Within r²SCAN, TlSr2Nb3O10 (P4/mmm, No. 123) is found to have an E_hull of 11 meV per atom, a cohesive energy of 6.25 eV atom⁻¹, a mass density of 5.80 g/cm3 and a SOC-corrected formation energy of -2.904 eV atom⁻¹.
Within r²SCAN, NiPd4Al5 (P4/mmm) is found to have an ε′(633 nm) of -5.6 and an imaginary part of the dielectric function at 633 nm of 3.4.
PdAu3Ga2 (C2/m, No. 12) was studied in r²SCAN, where its average Bader volume of Pd equals 17.6 Å^3, its average Bader volume of Au equals 18.9 Å^3 and its average Bader volume of Ga equals 12.8 Å^3.
LaCo2Ga9 (P6/mmm) was studied in r²SCAN, where its colour parameter L* equals 83, its CIELAB a* equals -2, its color parameter b* equals 5 and its chroma (C*ab) equals 5.